Computed values

Task: estimate the GGA-PBEsol result for the band of the symmetric C-H stretch of CH3 bonded to Si (2 modes per cell) at the reacting site after the step O-H* + SiMe3(OEt) → O-SiMe2(OEt)* + CH4 on α-cristobalite SiO2(101) with 4.9 single silanols per nm² (1.6 nm² cell) (remark: the product may have lower forms).
Answer: mean length of the stretching bonds 1.103 Å